Computed values

1. gas-phase conversion of BCl₃ to BBrCl₂ via protonolysis by HBr with release of HCl: ωB97X-D3(BJ) B-Br distance (new bond in the first product) 1.90 Å, B-Br Mayer bond order (new bond in the first product) 1.34, Hirshfeld charge on the B in the first product 0.14 e, H-Cl distance (new bond in the second product) 1.28 Å, H-Cl Mayer bond order (new bond in the second product) 0.99